First-principles data

crystal & symmetry & case & functional & remark & WF [eV] \\
\hline
NbW2 & P-3m1 & (10-10) surface, 7.8 Å film & PBEsol & - & 4.4 \\
tetragonal NiCoScGe2 (100) surface & I-4m2 & film thickness 7.6 Å & PBEsol & - & 4.2 \\
Mo2S3Te & - & Re substituting for Mo (next to 4 S and 2 Te) in a sheet, 1 in 12 & PBEsol & doubtful & 4.6 \\
tetragonal Ir2Mo (001) surface & I4_1/amd & film thickness 17.3 Å & HLE17 & doubtful: the run may have ended in a false, metastable or unconverged electronic or spin state & 5.5 \\
SnHfSc & - & (100)-oriented film, film thickness ca. 8 Å, Miller indices {110} in the underlying tetragonal lattice, Lu substitution at the outermost Sc positions & PBEsol & - & 3.8 \\
tetragonal Zn2La3Sr (101) surface & P4/mmm & film thickness 7.2 Å & HSEsol & - & 2.9 \\
orthorhombic Sn2Au2CuAg (010) surface & Cmme & film thickness 19.9 Å & vdW-DF3-opt2 & - & 4.7 \\
rhombohedral Ga8Pt6Ge (10-11) surface & R-3 & film thickness 11.8 Å & PBEsol & - & 4.7 \\
Mg6In2N & Fm-3m & (111) surface, 20.4 Å film & PBEsol & - & 3.9 \\
tetragonal Ag4Au (110) surface & I4/m & film thickness 13.6 Å & rMGGAC & - & 3.9 \\
tetragonal Y3Mg2Ca (110) surface & P4/mmm & film thickness 5.3 Å & HSE06 & - & 3.2 \\
orthorhombic Co3Mn2Si (010) surface & Cmmm & film thickness 6.0 Å & HSE06 & doubtful & 4.5 \\
NbWMo2 & Immm & (010) surface, 9.0 Å film & HISS & - & 4.7 \\
Sr4Sb2N & - & (100)-oriented film, around 10 Å in thickness, indices relative to the ordered structure's axes & PBEsol & - & 3.5 \\
cubic CoIrHfSc (110) surface & F-43m & film thickness 4.5 Å & HSE06 & doubtful & 3.9 \\
trigonal WCrCN (11-20) surface & P3m1 & film thickness 8.4 Å & PBEsol & - & 4.7 \\
VPt & P4/mmm & (110) surface, 5.7 Å film & HSE06 & - & 4.7 \\
rhombohedral NbLa6O12 (11-20) surface & R-3 & film thickness 10.2 Å & HSE06 & - & 4.7 \\
CoPt3 & R-3m & (11-20) surface, 6.8 Å film & HSE06 & - & 4.8 \\
ordered Ta1.5Nb0.5Mn & - & (110)-oriented film, ≈9-Å-thick layer, film plane {110} in the underlying cubic frame & r2SCAN & - & 4.6 \\
monoclinic NbTaN (010) surface & P2_1/m & film thickness 9.3 Å & LDA & - & 3.9 \\
tetragonal BiY4Te3 (100) surface & I4/mmm & film thickness 15.3 Å & HSE06 & - & 3.1 \\
rhombohedral YLaP2 (11-20) surface & R-3m & film thickness 10.2 Å & PBEsol & - & 3.6 \\
IrRhPd & P-3m1 & (0001) surface, 13.3 Å film & PBEsol & - & 5.2 \\